DFT results

With r2SCAN meta-GGA, we obtain for tetragonal dichromium boride a density of 6.88 g/cm³, an energy above competing phases of 66 meV/atom, a cohesive energy of 4.61 eV/atom and a states at Fermi level of 0.71 per eV per atom. In experiments on Cr2B (I4/mcm), the density is 6.53 g/cm³ (tetragonal). Calculations on Al2CS in P-3m1 with r2SCAN meta-GGA yield a density of 2.56 g/cm³, an energy above competing phases of -31 meV/atom and a cohesive energy of 5.16 eV/atom.